Simulation summary

* initially bare diamond(100), with symmetric dimers (2×1), then modified (added F: 2.0 per nm²), recoil ejection of F from the surface, T = 0 K, cell area A = 1.01 nm², outward recoil ⊥ surface, outermost F bound to 1 surface C: r²SCAN (remark: Bader's method divides the host's own bonds unreliably) mean Bader charge of the C bonded to it (before the kick) 0.59 e
* a Ge dangling bond (backed by two Si and one Ge) near the interface of SiO2 on relaxed Si0.25Ge0.75(001), 0.9 Å into the Si0.25Ge0.75 from interface 1, total charge 0, reaction: Ge• + H2O → Ge-OH + H: r2SCAN + harmonic transition-state theory (remark: one path at one site in one model; the released atom ends up bonded, not free; only H's modes are counted; no tunnelling; not checked against measurements) kinetic isotope effect on the forward rate, hydrogen over deuterium (at 125 °C) 6.8, kinetic isotope effect on the forward rate, hydrogen over deuterium (at 400 °C) 3.1
* amorphous In-Ga oxide (In:Ga = 3:1), O atom (bonded to 4 In; 3.89 Å from the defect) at an O vacancy (charge +2; the missing O was bonded to 3 In and 1 Ga; nearest metals In at 2.2 Å, Ga at 2.2 Å, In at 2.3 Å, In at 2.5 Å and In at 3.3 Å): HSE06 on r2SCAN geometries (remark: such values missed their lab check; a learned potential made the glass; the structure isn't a minimum in HSE06) quadrupole coupling C_Q of ¹⁷O -1.58 MHz
* F/a-HfO2 at 6.7 F atoms nm⁻², C atom (bonded to 3 H and Al; C-Al 1.94 Å) of intact adsorbed AlMe3, adsorbed at a surface density of 0.84 × 10¹⁴ per cm²: PBEsol ΔSCF on r2SCAN+rVV10 geometries (remark: not checked against measurements; one small patch, and a learned potential made the glass; the surface is metastable, as it has a lower form) core-level C 1s binding-energy shift (relative to C bonded to 3 H and Al in gaseous AlMe3) -1.16 eV
* dissociative electron attachment to gas-phase TaCl5(OH2) producing TaCl5⁻ and H2O: CCSD(T)//ωB97X-D3(BJ) (remark: not checked against measurements) thermochemical threshold energy at 0 K -1.86 eV
* gaseous SiOF2, name: difluorooxosilicon: G0W0@ωB97X-D3(BJ)//ωB97X-D3(BJ) binding energy of occupied level 1 (counted from the highest, with levels of like energy grouped) 12.3 eV, binding energy of occupied level 2 (counted from the highest, with levels of like energy grouped) 12.6 eV, binding energy of occupied level 3 (counted from the highest, with levels of like energy grouped) 14.1 eV, binding energy of occupied level 4 (counted from the highest, with levels of like energy grouped) 17.1 eV, binding energy of occupied level 5 (counted from the highest, with levels of like energy grouped) 17.6 eV, binding energy of occupied level 6 (counted from the highest, with levels of like energy grouped) 18.4 eV
* nickel silicide NiSi (Pnma, orthorhombic), Hf_Si defect: PBEsol on r2SCAN geometries (remark: not checked against measurements) solution energy (against bulk Hf and bulk Si) 0.96 eV
* amorphous form of AlF3, ligand transfer F* + Zn(C2H5)2 → C2H5* + ZnF(C2H5), which hands C2H5 to a top Al atom (originally bonded to 5 F), cell area 1.39 nm²: ωB97M-V//r2SCAN+rVV10 (remark: not checked against measurements; one site of one small amorphous model) energy of the most strongly bound state found (relative to the separated reactants) -1.49 eV, reaction energy (from the most strongly bound state found to the separated products) 2.14 eV
* Ru2Al3 intermetallic (I4/mmm, tetragonal), free-standing 1.09 nm diameter [110] nanowire, wire stoichiometry Al18Ru12, 30 atoms in the 1D unit cell, temperature 300 K, axial current flow: RPBE on rescaled r2SCAN geometries (remark: not checked against measurements; functionals differ widely on its moments; its moments gain little, and may vanish with more k-points) ballistic conductance (Fermi level shifted by -0.2 eV) 4.65 G₀, ballistic conductance (Fermi level shifted by -0.1 eV) 4.06 G₀, ballistic conductance (Fermi level shifted by +0.1 eV) 4.64 G₀, ballistic conductance (Fermi level shifted by +0.2 eV) 5.71 G₀
* α-cristobalite SiO2(101) surface with 4.9 single silanol groups per nm², band of the bend of OH bonded to Al (mixed with the motion of the slab's own bonds; the lower in wavenumber of 2 such; one mode per cell) at the reacting site before the step Al-O-H* + HfCl4 → Al-O-HfCl3* + HCl (earlier: AlMe3 monomer binds at O-H and loses Me as CH4, then H2O replaces the grafted group's Me with OH, releasing CH4 (twice)), simulation cell of 1.6 nm²: r2SCAN+rVV10 (remark: not checked against measurements; less sure, as it couples to atoms that were held) infrared intensity (per cell, field normal to the surface) 0.0 km/mol
* decomposition of adsorbed Si(CH3)2 to adsorbed SiCH3 and adsorbed CH3 on the Pt(111) surface: r2SCAN+rVV10//rev-vdW-DF2 (remark: not checked against measurements) reaction energy (each species adsorbed separately) -0.58 eV
* cathodic half-reaction converting [TiCl3(H2O)3]⁺ to neutral [TiCl3(H2O)3] in aqueous media: PBE0-D3(BJ)/SMD//B3LYP-D4 with no outer waters and a literature proton hydration energy (remark: the same calculation in ωB97M-V/SMD missed its lab check; the method's mean absolute error on like measurements is 0.38 V) standard reduction potential vs SHE 0.80 V
* a-InGaZnO (In:Ga:Zn = 1:3:2), Ga atom (bonded to 4 O; 1.89 Å from the defect) at an O vacancy (charge +2; the missing O was bonded to 1 In, 1 Ga and 2 Zn; nearest metals Ga at 1.9 Å, Zn at 2.3 Å, Zn at 2.3 Å, In at 2.8 Å and Zn at 3.4 Å): LAK on r2SCAN geometries (remark: such values missed their lab check; a learned potential made the glass) quadrupole coupling C_Q of ⁷¹Ga 31.3 MHz
* a-Ga-Zn-O (cation ratio Ga:Zn = 2:1), O atom (bonded to 3 Ga; 3.55 Å from the defect) at interstitial H (charge -1; as H on metal; nearest metals Ga at 1.6 Å, Ga at 2.5 Å, Ga at 2.9 Å, Ga at 3.0 Å and Ga at 3.2 Å): r²SCAN (remark: such values missed their lab check; a learned potential made the glass; usually not the lowest form at this charge) quadrupole coupling C_Q of ¹⁷O 5.98 MHz, field-gradient asymmetry η 0.68
* yttrium-doped HfO2 in the polar Pca2_1 phase, Y on 6.25% of cation sites with compensating V_O on 1.56% of O sites, ε = +1% (biaxial), (001) film, Hf30Y2O63 SQS supercell, uniform P reversal along the tetragonal-mediated path: r2SCAN+rVV10 (remark: not checked against measurements; the tetragonal structure is no minimum here, so the path may pass by others) switching barrier 70.7 meV per formula unit, energy of the reversed state relative to the start, with the dopants left in place 16.9 meV per formula unit, spontaneous polarization (half the charge switched along c) 46.0 μC/cm²
* Ru (P63/mmc, hexagonal), Cu-N pair (Cu on Ru's site and interstitial N), supercell of 96 sites, pair distance 2.02 Å, 2 shared host neighbours, N with 5 neighbouring Ru: PBEsol on rescaled r2SCAN geometries (remark: not checked against measurements) binding energy (positive if they attract) 0.297 eV
* wurtzite GaN (P63mc), Fe on Ga's site next to interstitial Be, charge +2, spin 5/2, about Cs symmetry, nucleus: Ga with 4 N at 1.94 to 1.96 Å, 3.19 Å from the atom with the most spin, mean of 2 alike: PBEsol on HSE06 geometries (remark: the isotropic part lacks core polarization) isotropic ⁶⁹Ga hyperfine coupling a 10.1 MHz, axial ⁶⁹Ga hyperfine coupling b (A∥ = a + 2b) 1.41 MHz
* oxidation of the Si-Si bond in the silicon cluster model Si(OH)3-SiH2SiH3 by H2O2 in aqueous solution, 3 extra explicit H2O, [etchant] = 1 M, multistep oxidation pathway: LC-ωPBE-D3(BJ)/SMD//B3LYP-D4 (remark: this method missed its lab check) Gibbs energy barrier at 25 °C (largest rise from the reactants or any minimum reached first) 130.5 kJ/mol, log10 of the Eyring rate per bond in s⁻¹ (25 °C, 1 mol/L of etchant) -10.1
* amorphous Ga-Zn oxide (Ga:Zn = 1:5), Ga atom (neighbours O at 1.83, 1.84, 1.89 and 1.90 Å; nearest metal Zn at 2.78 Å; 2.92 Å from the defect) at an O vacancy (charge +2; the missing O was bonded to 1 Ga and 2 Zn; nearest metals Zn at 1.8 Å, Zn at 1.8 Å, Ga at 2.9 Å, Zn at 3.1 Å and Zn at 3.5 Å): HSE06 ΔSCF on r2SCAN geometries (remark: not checked against measurements; a learned potential made the glass; without the cell's charged background, about 0.2 eV higher per unit of positive charge) core-level Ga 2p binding-energy shift (relative to its element's mean in the defect-free film) 0.61 eV
* W (Pm-3n, cubic), vacancy-assisted iron migration, replacing tungsten, with a tungsten-site vacancy as its partner: RPBE on r2SCAN geometries (remark: the same calculation in r2SCAN missed its lab check on differences between solutes) activation energy of diffusion with equilibrium vacancies 6.21 eV, activation energy of diffusion at a fixed vacancy concentration 2.74 eV
* antiferrodistortive SrTiO3, Co_Ti defect, charge +1, spin 1, about C1 symmetry, nucleus: Co with 6 O at 1.75 to 1.99 Å, part of the defect and with the most spin: HSE (remark: not checked against measurements; a lower, rearranged state exists; some of the distortion may be the host's own) quadrupole coupling eQVzz/h of ⁵⁹Co 84.2 MHz, field-gradient asymmetry η 0.15
* SiHCl3 adsorbed on the Rh (100) facet: detailed balance with unit sticking on optB88-vdW//rev-vdW-DF2 (remark: the same calculation in rev-vdW-DF2 missed its lab check on binding energies; some starts fell apart, so it may be short-lived) log10 of the desorption rate constant in s⁻¹ (200 °C) 9.1, log10 of the desorption rate constant in s⁻¹ (300 °C) 10.2, log10 of the desorption rate constant in s⁻¹ (400 °C) 10.9
* defect complex of N_O and H near the interface of amorphous Al2O3 on amorphous InGaZnO4, 6.5 Å into the a-InGaZnO4 from interface 1: HSE (remark: one site in one model; a metastable level; the passivant doesn't stay bonded at the defect; this method missed its lab check) transition level above valence band of amorphous InGaZnO4 (+1/0) 1.04 eV
* trigonal LiNbO3, Mo_i defect: r²SCAN (remark: the guest may have taken a host atom's site) Bader charge of the Mo atom (defect charge +2) 1.86 e